DFT results

Compound & Space group & Case & Functional & Remark & Result \\
\hline
W$_{2}$Mo$_{5}$ & - & (001) thin film, about 10 Å thick ({411} on the underlying cubic axes) & optB88-vdW & - & DOS within ~0.2 eV of E$_{F}$ 0.888 states/eV per atom \\
Hf2Ti3CN4 & R-3m & - & SCAN & doubtful: it includes the strain energy of another functional's geometry & enthalpy of formation -1.79 eV/atom \\